Calculated properties

[r²SCAN+rVV10] Rb2TeBr4I2 (I4/m), (101) surface, 12.7 Å film: ionization potential = 6.05 eV